Calculated properties

## trigonal Co2CCl2 (space group P-3m1)
HSEsol results
largest atomic spin magnetic moment: 1.466 μ_B